Calculations on interstitial titanium in layered perovskite lanthanum dititanate [P21] (at the defect's most favorable μ limit) with r2SCAN with HSE06 band edges (remark: further charges may be stable) yield a formation energy with Fermi level at valence band top (charge +4) of -13.74 eV, a formation energy with Fermi level at valence band top (charge +3) of -10.14 eV and a formation energy with Fermi level at valence band top (charge +2) of -6.17 eV.
Calculations on lithium at the strontium position in Sr2Ti3O8 [C2/m] (at the defect's most favorable μ limit) with r2SCAN with HSE06 band edges yield a formation energy with Fermi level at valence band top (charge +2) of -0.43 eV, a formation energy with Fermi level at valence band top (charge +1) of 0.42 eV and a formation energy with Fermi level at valence band top (charge -1) of 2.74 eV.
With r2SCAN with HSE06 band edges, we obtain for Be on B's site in Ra2B5O9I [Pnn2] (site 4c at 0.18 0.3 0.5, in the growth that favours it most) (remark: further charges may be stable) a formation energy with Fermi level at valence band top (charge 0) of 1.77 eV and a formation energy with Fermi level at valence band top (charge -1) of 3.51 eV.
With r2SCAN with HSE06 band edges, we obtain for an oxygen-site vacancy in calcium magnesium pyrophosphate (CaMgP2O7) [P-1] (2i site, fractional coordinates 0.37, 0.1, 0.66, growth regime where this defect forms most readily) (remark: further charges may be stable) a formation energy with Fermi level at valence band top (charge +2) of -4.08 eV, a formation energy with Fermi level at valence band top (charge +1) of -1.09 eV and a formation energy with Fermi level at valence band top (charge 0) of 1.49 eV.
With r2SCAN with HSE06 band edges, we obtain for Sb vacancy in half-Heusler VRuSb [F-43m] (in the growth that favours it most) a formation energy with Fermi level at valence band top (charge +3) of 3.15 eV and a formation energy with Fermi level at valence band top (charge +1) of 3.59 eV.
With r2SCAN with HSE06 band edges, we obtain for interstitial calcium in perovskite calcium tin oxide (at the defect's most favorable μ limit) (remark: further charges may be stable) a formation energy with Fermi level at valence band top (charge +2) of -1.02 eV.
Calculations on tantalum at the titanium position in beta-barium orthotitanate (at the defect's most favorable μ limit) with r2SCAN with HSE06 band edges (remark: further charges may be stable) yield a formation energy with Fermi level at valence band top (charge +1) of -3.63 eV.
Calculations on Ca on Y's site in Y(BH4)3 [Fm-3c] (in equilibrium with the phases into which the crystal would decompose) with r2SCAN with HSE06 band edges yield a formation energy with Fermi level at valence band top (charge +1) of 1.06 eV and a formation energy with Fermi level at valence band top (charge -1) of 6.62 eV.